Computed values

| Crystal | Space group | Functional | Result |
|---|---|---|---|
| InBiBa₂S₅ | Cmc2₁, no. 36 | r2SCAN+rVV10 | enthalpy of formation -1.52 eV per atom |
| ZrLi₂TeO₆ | R3, no. 146 | r2SCAN+rVV10 | crystallographic density Dx 5.14 g/cm^3; E_compound − E_competing phases -5 meV atom⁻¹; atomization energy per atom 5.24 eV per atom |